Simulation summary

crystal	symmetry	system	theory	remark	result
IrLa₅Sn₂	Pbam	-	DFT (r2SCAN)	-	principal EFG component Vzz at the Ir site 49.6 ×10²¹ V/m²; EFG asymmetry (Ir) 0.08; Ir quadrupolar coupling magnitude 978 MHz; highest Ir NQR frequency 489 MHz
Ba₂N₃V	Cmce	vanadium vacancy (Vac_V)	r2SCAN with HSE06 band edges	further charges may be stable	(1-/1+) charge transition level above the VBM 1.57 eV; (1-/1+) charge transition level below the CBM 0.83 eV; (2-/1-) charge transition level above the VBM 2.08 eV; (2-/1-) charge transition level below the CBM 0.32 eV
Al₃Co₄Ga	Pmmm	-	DFT (r2SCAN)	-	paramagnetic Curie temperature θp -255 K
Fe₉Hf₂La	R3̄m	-	r2SCAN+SOC	-	MAE per unit volume 1.90 MJ/m³; magnetic anisotropy energy (MAE) 0.24 meV per magnetic atom; anisotropy field 3.9 T; dimensionless magnetic hardness (κ) 1.27; theoretical maximum energy product 296 kJ/m³
Co₂FePt₆	Fmmm	-	r2SCAN+SOC	-	MAE per unit volume 2.76 MJ/m³; magnetic anisotropy energy (MAE) 0.73 meV per magnetic atom; anisotropy field 8.2 T; dimensionless magnetic hardness (κ) 2.21; theoretical maximum energy product 141 kJ/m³
melt-quenched amorphous GeSbTe (atomic ratio Ge:Sb:Te = 39:28:33)	-	-	r2SCAN with HSE06's shift	a learned potential made the glass; this method failed a lab check: Tauc gap, between like materials	calculated optical band gap Eg from the Tauc plot 0.297 eV
trigonal Te(101̄0)/monoclinic Bi₂O₃(010)	-	-	r2SCAN+rVV10	-	W_sep 0.33 J/m^2
CuFeNi₂	Pmmm	-	r2SCAN+SOC	-	Fe orbital moment for magnetization along the c axis 0.057 μ_B; Cu orbital moment for magnetization along the c axis 0.002 μ_B; Fe orbital moment for magnetization along the a axis 0.046 μ_B; Cu orbital moment for magnetization along the a axis 0.003 μ_B
ilmenite-type LiNbO3	R-3	Cl on O's site, in the growth that favours it most	r2SCAN with HSE06 band edges	-	formation energy with the Fermi level at midgap 0.42 eV
FeHf₆Sn₂	P6̄2m	-	r2SCAN+SOC	-	Fe orbital moment for magnetization along the c axis 0.036 μ_B
Au₂Ba₆N	P2₁/c	-	DFT (r2SCAN)	-	principal EFG component Vzz at the Au site 14.8 ×10²¹ V/m²; EFG asymmetry (Au) 0.62; Au quadrupolar coupling magnitude 196 MHz; highest Au NQR frequency 104 MHz
amorphous Sr0.8B0.2O1.1 on GaN	-	-	DFT (r2SCAN)	a learned potential made the glass	gate insulator density ρ_ins 4.084 g/cm^3; ε∞ of the gate dielectric 3.065
SiO₂(101) [I4̄2d]/hexagonal BN(0001)	-	-	r2SCAN+rVV10	-	W_sep 0.17 J/m^2; shortest film–substrate distance 2.68 Å; interfacial dipole -0.05 eV
AlBaNbO₅	C2/c	silicon-on-aluminum substitution (Si_Al), under the most favorable growth conditions for the defect	r2SCAN with HSE06 band edges	further charges may be stable	defect formation energy of the 0 charge state for EF at the valence band edge 0.36 eV
Ca₃N₂	R3̄c	sulfur-on-nitrogen substitution (S_N), under the most favorable growth conditions for the defect	r2SCAN with HSE06 band edges	further charges may be stable	formation energy with the Fermi level at midgap 0.29 eV
fresnoite (Ba₂O₈Si₂Ti)	-	neutral silicon vacancy (V_Si), Si-rich chemical potentials	DFT (r2SCAN)	-	E_form 12.05 eV
TmPtSb	F-43m	interstitial H	DD-RSH-CAM	4f levels left out	(1-/0) charge transition level above the VBM 0.01 eV; (1-/0) charge transition level below the CBM 0.61 eV
Magnéli phase O₉Ti₅	-	-	r2SCAN+U shifted to the HSE06 gap	-	direct-transition absorption coefficient α(589 nm) 19 per μm
GeMgN₂	Cm	native germanium interstitial (Geᵢ), chemical potentials set by the host's decomposition products	r2SCAN with HSE06 band edges	further charges may be stable	defect formation energy of the +4 charge state for EF at the valence band edge 1.25 eV; defect formation energy of the +3 charge state for EF at the valence band edge 2.49 eV; defect formation energy of the +2 charge state for EF at the valence band edge 3.05 eV; defect formation energy of the +1 charge state for EF at the valence band edge 5.03 eV
CuFeRh	P4/nmm	-	r2SCAN+SOC	-	Fe orbital moment for magnetization along the c axis 0.053 μ_B; Rh orbital moment for magnetization along the c axis 0.053 μ_B; Cu orbital moment for magnetization along the c axis 0.002 μ_B; Fe orbital moment for magnetization along the a axis 0.056 μ_B; Rh orbital moment for magnetization along the a axis 0.066 μ_B; Cu orbital moment for magnetization along the a axis 0.002 μ_B
Co₅Ir₂	C2/m	-	r2SCAN+SOC	-	MAE per unit volume 6.93 MJ/m³; magnetic anisotropy energy (MAE) 0.74 meV per magnetic atom; anisotropy field 11 T; dimensionless magnetic hardness (κ) 1.86; theoretical maximum energy product 503 kJ/m³
F₃NbO	Cmcm	chlorine-on-oxygen substitution (Cl_O), under the most favorable growth conditions for the defect	r2SCAN+rVV10 with HSE06 band edges	further charges may be stable	formation energy with the Fermi level at midgap -0.30 eV
orthorhombic HfGeTe₄(010) deposited on orthorhombic SnS(100)	-	-	r2SCAN+rVV10 with HSE06 band edges	this method missed its lab check	CBO (HfGeTe₄ relative to SnS) -0.39 eV
MnNZr₃	Cmcm	-	r2SCAN+SOC	-	MAE per unit volume 0.12 MJ/m³; magnetic anisotropy energy (MAE) 0.067 meV per magnetic atom
Pd₄Pt₅Ru	P4/mmm	-	DFT (r2SCAN)	-	universal anisotropy index A^U 0.35
Au₃LaO₁₂Sc₄	Im3̄	holes	HSE06+SOC	-	Seebeck coefficient at room temperature and a carrier concentration of 1e+18 cm⁻³ 755 μV K⁻¹; Seebeck coefficient at room temperature and a carrier concentration of 1e+19 cm⁻³ 557 μV K⁻¹; Seebeck coefficient at room temperature and a carrier concentration of 1e+20 cm⁻³ 358 μV K⁻¹; Seebeck coefficient at room temperature and a carrier concentration of 1e+21 cm⁻³ 159 μV K⁻¹
Cr3Rh4Ge	I4/mmm	-	r2SCAN+SOC	-	MAE per unit volume -2.78 MJ/m³; magnetic anisotropy energy (MAE) -0.63 meV per magnetic atom
Al₃Co₂Mn	P4/mmm	-	r2SCAN+SOC	-	MAE per unit volume -0.0075 MJ/m³; magnetic anisotropy energy (MAE) -0.0011 meV per magnetic atom
Cu₂HgSe₂SiTe₂	Fmm2	-	r2SCAN+rVV10	-	principal EFG component Vzz at the Hg site -17.9 ×10²¹ V/m²; EFG asymmetry (Hg) 0.49
Au₃CoSc₄	P4/mmm	-	r2SCAN+SOC	-	MAE per unit volume -0.34 MJ/m³; magnetic anisotropy energy (MAE) -0.31 meV per magnetic atom
BaSi(PO4)2	C2/m	C on O's site, site 8j at 0.02 0.25 0.33	r2SCAN with HSE06 band edges	further charges may be stable	(2+/4+) charge transition level above the VBM 1.04 eV; (2+/4+) charge transition level below the CBM 6.35 eV
Sb₂SnTe₄	R3̄m	neutral antimony vacancy (V_Sb), Sb-rich chemical potentials	r2SCAN+rVV10	ends as Sn on Sb's site, 4.6 Å from a vacancy of Sn	E_form -0.03 eV